Simulation summary

With DFT (r2SCAN), we obtain for Cr3RuO6 (C2) a bulk modulus K of 241 GPa.
Calculations on YCu3P2 (P-3m1) with DFT (r2SCAN) yield a bulk modulus K of 122 GPa.
Calculations on CoCuAl2 (Cmme) with DFT (r2SCAN) yield a bulk modulus K of 164 GPa.
Calculations on Mn2Co5Ir13 (R3m) with DFT (r2SCAN) yield a bulk modulus K of 285 GPa.
Calculations on Li4P2Se6 (C2/m) with r2SCAN+rVV10 yield a bulk modulus K of 25 GPa.
Calculations on Zn3MoN4 (Pbca) with DFT (r2SCAN) yield a bulk modulus K of 158 GPa.
With r2SCAN+rVV10, we obtain for Tb2Ge2O7 (terbium pyrogermanate) (P41212) a bulk modulus K of 153 GPa.
With r2SCAN+rVV10, we obtain for PbSn3O8 (P-3m1) a bulk modulus K of 70 GPa.
With DFT (r2SCAN), we obtain for ordered Hf0.5Zr0.5Ni3 (P63/mmc) a bulk modulus K of 195 GPa.
Calculations on ZnBe2O3 (Cmc21) with DFT (r2SCAN) yield a bulk modulus K of 197 GPa.
Calculations on Y2Si2O7 (yttrium pyrosilicate) (P-1) with r2SCAN+rVV10 yield a bulk modulus K of 87 GPa. In experiments on Y2Si2O7 (γ, P21/c), the bulk modulus is 112 GPa (ceramic).
With r2SCAN+rVV10, we obtain for Cd3BeTe4 (Pmn21) a bulk modulus K of 46 GPa.
Calculations on ZrTaS4 (P2/m) with r2SCAN+D4 yield a bulk modulus K of 39 GPa.
Calculations on ScHf6TaGe16 (C2) with DFT (r2SCAN) yield a bulk modulus K of 120 GPa.
With DFT (r2SCAN), we obtain for pyrochlore cadmium pyrotantalate a bulk modulus K of 174 GPa.
Calculations on LiLu2I3 (I4/mmm) with DFT (r2SCAN) yield a bulk modulus K of 21 GPa.